Computed values

formula, space group, case, functional, remark, ⁶⁹Ga principal hyperfine coupling constant (smallest in magnitude) [MHz], ⁶⁹Ga A-tensor eigenvalue of intermediate magnitude [MHz], gallium-69 hyperfine parameter along the principal axis of strongest coupling [MHz]
beta-Ga2O3, C2/m, "Sr on Ga's site, charge 0, spin 1/2, on the Ga site with 6 O at a mean 2.00 Å, about C1 symmetry, nucleus: Ga with 4 O at 1.82 to 1.86 Å, 2.92 Å from the atom with the most spin", hybrid DFT (HSE06), "a lower, rearranged state exists; the isotropic part lacks core polarization", -32.0, -32.9, -34.4
wurtzite gallium(III) nitride, No. 186, "Ga-site Ir, charge 0, spin 1, about Cs symmetry, nucleus: Ga with 4 N at 1.91 to 1.95 Å, 3.25 Å from the atom with the most spin, mean of 2 alike", hybrid DFT (HSE06), the isotropic part lacks core polarization, 13.5, 15.8, 19.1
zinc-blende GaP, F-43m, "Te on P's site next to a vacancy of Ga, charge -1, spin 1/2, about Cs symmetry, nucleus: Ga with 4 P at 2.35 to 2.38 Å, 2.35 Å from the atom with the most spin, mean of 2 alike", hybrid DFT (HSE06), the isotropic part lacks core polarization, -46.0, -52.3, -55.6
zincblende gallium(III) arsenide, No. 216, "N-S pair (N_{As}–S_{As}), charge 0, spin 1/2, about Cs symmetry, nucleus: Ga with 4 As at 2.45 to 2.47 Å, 4.36 Å from the atom with the most spin, mean of 2 alike", hybrid DFT (HSE06), this charge is never the stable one; probably depends on the cell's size; the isotropic part lacks core polarization, 85.7, 87.3, 94.8
diamond cubic elemental silicon, -, "Ga-Cr pair (Ga_{Si}–Cr_{i}), charge 0, spin 5/2, about C3v symmetry, nucleus: Ga with 4 Si at 2.33 to 2.47 Å and 1 Cr at 2.51 Å, part of the defect, 2.51 Å from the atom with the most spin", hybrid DFT (HSE06), the isotropic part lacks core polarization, -17.6, -17.6, -21.5
4H-carborundum, No. 186, "Cl-Ga pair (Cl_{C}–Ga_{Si}), 4H polytype, charge +1, spin 1/2, on the hexagonal site of C and the hexagonal site of Si, about Cs symmetry, nucleus: Ga with 3 C at 1.93 Å and 1 Cl at 2.36 Å, part of the defect, 3.9 Å from the atom with the most spin", hybrid DFT (HSE06), "rough, as it's sensitive to the k-mesh; the isotropic part lacks core polarization", 4.50, 4.65, 4.96